Calculated properties

r²SCAN on HSE06 geometries run on hafnium zirconate (space group Pc), complex formed by a substitutional La impurity at the Zr site and a substitutional Y impurity at the Hf site, polar orthorhombic phase, Hf and Zr in alternate (001) planes, charge -1, spin 1/2, about C1 symmetry, nucleus: Zr with 7 O at 2.03 to 2.31 Å, 2.13 Å from the atom with the most spin (remark: this charge is never the stable one; the sign means little, as η is near 1) finished: quadrupole interaction constant eQV_zz/h for zirconium-91 = 33.3 MHz
DFT-PBEsol run on Nb_2 supported on CH3-passivated Si(111), every top-layer Si atom capped by a single CH3, no reaction with the surface (remark: the same calculation in r2SCAN+rVV10 missed its lab check; rests on an intact structure that is metastable against reacting with the surface) finished: flat-lying to heaped or upright conversion energy = -0.04 eV
r²SCAN with HSE06 band edges run on rhombohedral barium metatitanate (space group R3m), substitutional Pt impurity at the Ba site (remark: spin-orbit coupling matters here, and is left out; less sure for a partly filled d or f shell; a charge may not be stable; the host's gap is unsure) finished: (+2/+1) charge transition level above the VBM = 1.57 eV, (+2/+1) charge transition level below the CBM = 2.39 eV, (+1/0) charge transition level above the VBM = 1.74 eV, (+1/0) charge transition level below the CBM = 2.21 eV
rev-vdW-DF2 run on 4-atom rhenium cluster adsorbed on the α-cristobalite SiO2(101) surface bearing 2.4 trimethylsiloxy and 2.4 OH groups per nm², lowest total energy among the structures sampled, no cluster-surface reaction (remark: the same calculation in r2SCAN+rVV10 missed its lab check; may include a change of the surface itself; an atom lies within the surface; rests on an intact structure that is metastable against reacting with the surface) finished: formation energy per atom relative to the bulk metal = 4.22 eV, per-atom atomization energy of the supported cluster, to free atoms and the bare surface = 3.86 eV, fragmentation energy, N → 2 + 2 atoms, both fragments adsorbed = 4.97 eV
r²SCAN ΔSCF run on amorphous Ga2O3, Ga atom (neighbours O at 1.84, 1.86, 1.90 and 1.93 Å; nearest metal Ga at 2.84 Å; 2.55 Å from the defect) at an O vacancy (charge +2; the missing O was bonded to 3 Ga; nearest metals Ga at 2.3 Å, Ga at 2.3 Å, Ga at 2.5 Å, Ga at 3.1 Å and Ga at 3.1 Å) (remark: not checked against measurements; a learned potential made the glass; without the cell's charged background, about 0.2 eV higher per unit of positive charge) finished: Ga 2p binding energy relative to the average for gallium in the defect-free film = 0.67 eV
DFT-r2SCAN run on diffusion of the pair of substitutional Cu and a vacancy on Ni sites along the Σ5 (210)[001] symmetric tilt grain boundary in CsCl-type NiAl (remark: not checked against measurements) finished: E_seg relative to the same defect in bulk NiAl (negative = bound) = -0.35 eV
PBEsol ΔSCF on r²SCAN+rVV10 geometries run on bare monoclinic ZrO2(-111), Cl atom (bonded to Si, and to Zr of the surface) of intact adsorbed SiH2Cl2, coverage 0.75 per nm² (remark: not checked against measurements; at best metastable, as a reacted form is lower) finished: Cl 2p3/2 binding energy minus that of Cl bonded to Si in gaseous SiH2Cl2 = -2.03 eV
DFT-r2SCAN run on amorphous oxide of In and Ga in the atomic ratio 1:1, O atom (bonded to 1 In and 2 Ga; 3.42 Å from the defect) at an O vacancy (charge 0; the missing O was bonded to 1 In and 2 Ga; nearest metals Ga at 1.5 Å, In at 1.6 Å, Ga at 2.6 Å, Ga at 3.3 Å and In at 3.4 Å) (remark: such values missed their lab check; a learned potential made the glass) finished: electric quadrupole coupling constant C_Q of the O-17 nucleus = 2.83 MHz, electric field gradient asymmetry parameter = 0.70
r²SCAN on r²SCAN+rVV10 geometries run on a free-standing (10-11) film of 6 cation layers cut from hexagonal (P-3m1) La2O3, indexed on a 3.9 × 3.9 × 6.1 Å cell, 2×1 cell, with 3 H2O taken up on each face per 55 Å² cell (remark: not checked against measurements) finished: excess energy over bulk hexagonal (P-3m1) and gas-phase H2O at 0 K = -116.2 meV per cation
r²SCAN+rVV10 with HSE06 band edges run on orthorhombic diantimony trisulfide, substitutional Br impurity at the S site, Wyckoff 4c, CN = 3 (Sb), d_avg = 2.75 Å (remark: this method missed its lab check) finished: max. stable charge state q = 1 e, lower end of the stable charge-state range = -1 e
DFT-r2SCAN run on 4H-SiC (space group P63mc), S on C's site next to interstitial C, on the quasi-cubic site of C, net spin 1 μB at charge +3 and 0 μB at charge +2, in a metastable form at charge +2 (remark: the pair isn't bound at some charges) finished: mass-weighted structural difference ΔQ = (Σ mi ΔR_i²)^½ between charge states +3 and +2 = 2.18 amu^½ Å, maximum atomic displacement between charge states +3 and +2 = 0.47 angstrom
DD-r²SCAN run on magnesium monoxide, substitutional C impurity at the O site, net magnetization 1 μB (q = -1), 0 μB (q = -2) (remark: such values missed their lab check) finished: vertical transition energy for radiative electron capture, initial charge state -1 = 1.23 eV, vertical hole photoionization energy of the defect in charge state -1 = 7.39 eV
BEEF-vdW on rev-vdW-DF2 geometries run on bare RuAl(110), ordered monolayer of the phosphonic acid C8H19O3P (R-PO(OH)2 → RPO3* + H2, R = octyl), 3.19 molecules per nm², 2 per cell (remark: this kind of calculation missed its lab check; r2SCAN+rVV10's magnetism here may be an artefact; such changes were mostly too negative; the molecules pull a cation off the surface, and may etch it) finished: work function shift ΔΦ on coating = -1.10 eV
RPBE//rev-vdW-DF2 run on SiH3SiH2 adsorbed on Si-terminated CoSi2(111) precovered with 2.7 Me-amd per nm², 1.49 nm² cell, Me-amd: N,N'-dimethylacetamidinate (remark: the same calculation in rev-vdW-DF2 missed its lab check on clean surfaces; the layer rearranges into a higher form than its reference, and a lower one may exist; the layer has a lower arrangement that the search missed) finished: formation energy ΔEf with respect to gaseous SiH4 and H2 = 0.75 eV
HSE06 on r²SCAN geometries run on amorphous 1:1:2 indium-gallium-zinc oxide, O atom (bonded to 1 In, 1 Ga and 2 Zn at 1.84 to 2.33 Å), pristine, quenched model 8 (remark: such values missed their lab check; a learned potential made the glass; the sign means little, as η is near 1) finished: electric quadrupole coupling constant C_Q of the O-17 nucleus = -3.47 MHz
rev-vdW-DF2 run on N adatom on the ferromagnetic Ni(111) surface, 2 N* per cell, areal density 4.2 nm⁻², weakest-binding N at its minimum-energy site, other N* staying adsorbed finished: ν_min(N) (lowest of 3 modes, fixed host) = 508 cm^-1, second lowest of the three N normal-mode frequencies in a rigid host = 512 cm^-1, largest of the three nitrogen vibration frequencies in the rigid-lattice approximation = 569 cm^-1
ωB97M-V//ωB97X-D3(BJ) run on gas-phase dissociation PtCpMe3 → PtMe3 + Cp (remark: not checked against measurements) finished: bond dissociation energy (BDE) at 0 K = 3.25 eV
HSE06 ΔSCF on r²SCAN geometries run on amorphous oxide of In and Ga in the atomic ratio 1:2, O atom (neighbours Ga at 1.84 Å (which has 4 O), Ga at 1.90 Å (5 O), Ga at 1.98 Å (5 O); 2.42 Å from the defect) at an O vacancy with two H 3.5 and 4.1 Å away (charge 0; as two H on metals; the missing O was bonded to 1 In and 2 Ga; the metals nearest to the vacant site are Ga at 2.0 Å, In at 2.0 Å, Ga at 2.3 Å, In at 3.0 Å and In at 3.5 Å) (remark: not checked against measurements; a learned potential made the glass) finished: O 1s binding energy relative to the average for oxygen in the defect-free film = -0.34 eV
HISS run on zinc telluride, substitutional Sb impurity at the Zn site, net magnetization 1 μB (q = 0), 0 μB (q = -1) finished: mass-weighted structural difference ΔQ = (Σ mi ΔR_i²)^½ between charge states 0 and -1 = 12.10 amu^½ Å, maximum atomic displacement between charge states 0 and -1 = 1.25 angstrom
r²SCAN ΔSCF on r²SCAN+rVV10 geometries run on monoclinic HfO2(-111) fluorinated to 18.3 F atoms/nm², Hf atom (bonded to 4 I, and to 2 F of the surface) of intact adsorbed HfI4, surface concentration Γ = 0.76 nm⁻² (remark: its lab check passed, but had no case like this; the surface is metastable, as it has a lower form; at best metastable, as a reacted form is lower; a bond of the surface opens; less sure for a transition metal in a compound) finished: Hf 4f7/2 binding energy shift relative to the substrate peak = -0.80 eV, ΔBE_initial(Hf 4f7/2) vs. substrate peak = -0.42 eV, relaxation contribution to the Hf 4f7/2 chemical shift with respect to the substrate peak = -0.38 eV
r²SCAN ΔSCF run on amorphous oxide of In and Zn in the atomic ratio 1:5, O atom (of a hydroxyl; neighbours Zn at 2.01 Å (which has 4 O), Zn at 2.10 Å (5 O), Zn at 2.11 Å (4 O); H at 0.974 Å; 0.97 Å from the defect) at interstitial H (charge -1; as a hydroxyl; nearest metals Zn at 2.4 Å, Zn at 2.4 Å, Zn at 2.6 Å, Zn at 2.8 Å and In at 2.9 Å) (remark: a learned potential made the glass; it may ionize in a larger cell; metals trap two of the electrons, and in HSE06 such forms are almost never as stable as charge +1; without the cell's charged background, about 0.2 eV higher per unit of positive charge) finished: O 1s binding energy relative to the average for oxygen in the defect-free film = 1.73 eV
CCSD(T)//ωB97X-D3(BJ) run on the gas-phase protolysis MoF6 + CH3CH2OH → Mo(CH3CH2O)F5 + HF (remark: the same calculation in ωB97M-V missed its lab check on transition metals' reaction enthalpies) finished: 298 K reaction enthalpy = -52.4 kJ/mol
binary-encounter-Bethe (BEB) theory on Hartree-Fock orbitals with an ωB97M-V threshold run on gaseous GeMe3(NCO), name: (isocyanato)trimethylgermane (remark: this method missed its lab check) finished: maximum total ionisation cross section by electron impact = 15.5 Å²
DFT-HSE06 run on zinc monoxide, substitutional Ir impurity at the Zn site, charge +2, spin 1/2, about Cs symmetry, nucleus: O with 4 Zn at 1.94 to 1.98 Å, 3.93 Å from the atom with the most spin (remark: sensitive to the k-mesh; rough, as it's sensitive to the k-mesh) finished: a_iso(¹⁷O) = -3.56 MHz, electron–nuclear dipolar coupling constant T for ¹⁷O (A∥ = A_iso + 2T) = -1.12 MHz
transition-state theory on r²SCAN+rVV10 run on a-GeSe2, one Kr atom, at one cell's bottleneck, in a ring of 10 Ge and 10 Se atoms, centred 2.55 Å from the nearest atom of the undisturbed glass, closest contact Kr to Se 3.10 Å (remark: not checked against measurements; a learned potential made the glass; uncertain by an order of magnitude or more; a real film may be far more permeable) finished: base-10 logarithm of the gas permeability of that cell in mol/(m·s·Pa) at 25 °C in the dilute limit = -25.8, base-10 logarithm of the gas permeability of that cell in mol/(m·s·Pa) at 200 °C in the dilute limit = -21.5, base-10 logarithm of the gas permeability of that cell in mol/(m·s·Pa) at 400 °C in the dilute limit = -19.3
r²SCAN+rVV10 run on zinc-blende ZnS(110) with 1 ML of H2S (one per surface Zn), one-third dissociated into SH and H, gain peak (mostly the antisymmetric C-H stretch of CH3 bonded to Si) in the infrared difference spectrum (after less before, reacting groups only, field normal to the surface, 20 cm-1 line width) of the step S-H* + SiMe3(NMe2) → S-SiMe3* + HNMe2, in-plane cell area of 1.2 nm² (remark: not checked against measurements; the product may have lower forms) finished: IR intensity increase ΔI per cell, as one line of the same peak height = 3.1 km/mol
r²SCAN molecular dynamics run on pristine (100) facet of TiN, one impact of a neutral 50 eV Ar atom, normal incidence, aimed 0.1 Å from the highest Ti atom, along a line passing 0.10 Å from Ti 0.2 Å below the top and 0.10 Å from N 2.2 Å below the top, slab at 0 K, depths measured down from the host's highest atom, negative above it (remark: one trajectory, not a mean) finished: E_kin,slab(t = 147 fs) = 10.12 eV, E_kin,slab(t = 353 fs) = 8.74 eV
PW6B95-D3(BJ)//ωB97X-D3(BJ) run on the gas-phase ligand exchange MoO2I2 + TiCl4 → MoO2ClI + TiCl3I (remark: not checked against measurements) finished: relative enthalpy ΔH of the singlet TS in step 1 of 2 at 298 K (separated reactants as zero) = 6.3 kJ/mol
DFT-r2SCAN run on Si dangling-bond defect of the Si_2O≡Si type near the interface of SiO2 on Si(001), 1.2 Å into the Si from interface 1, total charge 0, reaction: Si-H + NH3 → Si-NH2 + H2 (remark: one path at one site in one model; not checked against measurements) finished: ΔE‡ (forward) = 0.82 eV, reverse reaction barrier = 0.94 eV, ΔE = E_final − E_initial = -0.12 eV
HSE06 on r²SCAN geometries run on amorphous oxide of Ga and Zn in the atomic ratio 1:5, O atom (bonded to 1 Ga and 3 Zn at 1.87 to 2.09 Å) (the higher in coupling of 2 such), pristine, quenched model 4 (remark: such values missed their lab check; a learned potential made the glass; the sign means little, as η is near 1) finished: electric quadrupole coupling constant C_Q of the O-17 nucleus = 2.82 MHz
harmonic transition-state theory on optB88-vdW//rev-vdW-DF2 run on conversion of surface-bound cyclo[C(O)CCHCHCHCH] to cyclo[C(O)CCCHCHCH] by O adatoms, with OH* as co-product, on Ir(100) (remark: the same calculation in rev-vdW-DF2 missed its lab check on barriers; the barrier may be too low, as DFT didn't follow the whole path) finished: lg(kf/s⁻¹) at 200 °C, site-normalised, unit coverages = 3.0, lg(kf/s⁻¹) at 300 °C, site-normalised, unit coverages = 4.7, lg(kf/s⁻¹) at 400 °C, site-normalised, unit coverages = 5.9, log10 of the reverse rate coefficient in s⁻¹ per surface site at 300 °C, for unit coverages of the reacting species = 3.0
ωB97M-V/SMD//B3LYP-D4 run on aqueous, acetic acid-promoted hydrolysis of the Si–N linkage of the silicon nitride cluster Si(NH2)3–N(SiH3)2, associative attack at 1 molar etchant, with 3 more water molecules included explicitly (remark: this method missed its lab check) finished: relative electronic energy of TS4 (Si–N bond breaking, separated reactants set to zero) = -56.1 kJ/mol, electronic energy of the post-reactive complex measured from the reactants at infinite separation = -157.5 kJ/mol